Computed values

| compound | symmetry | system | functional | remark | result | measured |
|---|---|---|---|---|---|---|
| WC-type TaC | - | - | LDA | - | lattice parameter a 3.003 angstrom; c lattice constant 2.842 angstrom | - |
| ordered Zn0.5Hg0.5S0.5Te0.5 | #156 | - | PBEsol+U | doubtful: it includes the strain energy of another functional's geometry | E_mix (ref. Zn2STe and Hg2STe, both P3m1) -7.246 meV atom⁻¹ | - |
| InGaO3 | P1 | Hg substituting for Ga (4-fold site), 1 in 6 | PBE | - | total magnetic moment per cell 1 Bohr magnetons; maximum local spin moment 0.121 Bohr magnetons | - |
| Sb4PTe5 | - | ultrathin sheet, middle pair | PBE | - | lattice parameter a 8.375 angstrom; z_max − z_min of the atomic positions 7.612 angstrom; shortest P–P distance 6.186 angstrom | - |
| silver copper sulfide (AgCuS) | #63 | (010) surface plane, 3.4 Å thin film | LAK | - | ionisation energy 5.35 eV | - |
| WSiC2 | #156 | neutral C-site vacancy (VC) (next to 4 Si), -0.5% biaxial strain in the (0001) plane of the ordered structure, 32-atom supercell | PBEsol | - | D(E) averaged from about 0.4 eV below to about 0.4 eV above E_F 0.364 states/eV per atom | - |
| titanium tantalum silicide (TiTaSi4) | #22 | - | RPBE | - | D(E) averaged from about 0.2 eV below to about 0.2 eV above E_F 0.254 states/eV per atom | - |
| Al3InP2Sb2 | Cm | (010) surface, 6.3 Å film | PBE | - | average nearest-neighbor distance 2.467 angstrom; film thickness t from the outermost nuclear positions 4.980 angstrom; minimum atomic pair distance r_min 2.322 angstrom | - |
| CuAl3 | P-3m1 | (10-10) surface, 9.6 Å film | PBE+D3(BJ) | - | vacuum work function 4.27 eV | - |
| palladium platinum germanide (PdPtGe) | #6 | - | RPBE | - | D(E) averaged from about 0.4 eV below to about 0.4 eV above E_F 0.227 states/eV per atom | - |
| scandium bismuth gallium oxide (ScBiGa2O6) | #146 | - | PBEsol | - | bulk modulus 154 GPa | - |
| ordered SnS0.5Se0.5 | #26 | ultrathin sheet, layer count 3 | LDA+SOC | doubtful | CBM depth below vacuum 4.07 eV | - |
| palladium selenide (PdSe2) | #205 | (010) surface plane, 6.3 Å thin film | PBE | - | E_surf 0.18 J m⁻² | - |
| Si2SnC | #157 | - | PET-MAD-S 1.6 (machine-learned potential) | - | heat of formation 0.36 eV per atom | - |
| cubic CsPbBr3 | Pm-3m | - | LDA | - | calculated band gap 1.70 eV | - |
| ordered W0.6Mo0.4Si2 | #12 | - | PET-OMAD-S (machine-learned potential) | - | Voigt–Reuss–Hill shear modulus 164.2 GPa; Young's modulus (Voigt–Reuss–Hill average) 390.5 GPa; ν_H 0.189 | - |
| ordered Ta0.5Nb0.5Al3 | #12 | neutral Nb antisite on the Al site (NbAl) (next to 8 Al, 3 Nb and 1 Ta), vs. pure elements, 24 atoms/cell | LDA | doubtful: it includes the strain energy of another functional's geometry | formation enthalpy 1.77 eV | - |
| gallium phosphide (GaP) | - | (110) surface plane, 15.4 Å thin film | LDA | doubtful: it includes the strain energy of another functional's geometry | E_surf 1.01 J m⁻² | surface energy = 1.9 J/m² (zinc-blende, (110) face) |
| gallium aluminum nitride (GaAl2N3) | #36 | (100) surface plane, 14.1 Å thin film | HSE06@PBE | - | CBM depth below vacuum 2.72 eV | - |
| ZnSiN2(11-20) slab | #166 | 7.1 Å thin film | PBE | - | CBM depth below vacuum 4.29 eV | - |
| intermetallic Co2PtAl | #47 | - | EAM (force field) | - | lowest zone-centre optic mode frequency (negative when imaginary) 106.1 cm⁻¹ | - |
| AlH3 | R-3c | (11-20) surface, 11.2 Å film | revPBE+D3(BJ) | - | ionisation energy 6.68 eV | - |
| GeSi15 | Amm2 | In substituting for Si (site 4 of 8), 1 in 30 | HSE06 | doubtful | total magnetic moment per cell 0.000 Bohr magnetons; maximum local spin moment 0.000 Bohr magnetons | - |
| ordered Hf0.5Zr0.5 | - | (11-20)-oriented slab, t ≈ 10 Å, outermost Hf atoms replaced with Li | r2SCAN+SOC | - | vacuum work function 3.16 eV | - |
| LuPd3 | Pm-3m | neutral Pd vacancy, 32-atom cell | r2SCAN | doubtful | D(E) averaged from about 0.4 eV below to about 0.4 eV above E_F 0.413 states/eV per atom | - |
| niobium nitride (Nb4N5) | #87 | (001) surface plane, 6.4 Å thin film | PBEsol | doubtful: it includes the strain energy of another functional's geometry | E_surf 1.47 J m⁻² | - |
| intermetallic AgCuIn4(100) slab | #97 | 6.8 Å thin film | PBEsol | - | vacuum work function 4.20 eV | - |
| scandium gallium aluminum oxide (ScGaAl2O6) | #8 | neutral Al-site vacancy (VAl) (site 2 of 2), 30-site supercell | PBEsol | doubtful: the moment doesn't fit the electron count, so bands are partly filled on this k-mesh | total magnetic moment per cell 1.432 Bohr magnetons; maximum local spin moment 0.597 Bohr magnetons | - |
| AlGa2PAs2(100) slab | #119 | 5.9 Å thin film | r2SCAN | - | CBM depth below vacuum 4.97 eV | - |
| titanium vanadium oxide (TiVO4) | #113 | (100) surface plane, 9.1 Å thin film | PBEsol | - | average nearest-neighbor distance 1.821 angstrom; film thickness t from the outermost nuclear positions 8.774 angstrom; minimum atomic pair distance r_min 1.737 angstrom | - |
| CsCl-type RuSi(110) slab | #221 | 4.2 Å thin film | PBE | - | average nearest-neighbor distance 2.472 angstrom; film thickness t from the outermost nuclear positions 2.016 angstrom; minimum atomic pair distance r_min 2.472 angstrom | - |
| B2 ScMg(110) slab | - | 15.1 Å thin film | PBEsol | - | vacuum work function 3.81 eV | - |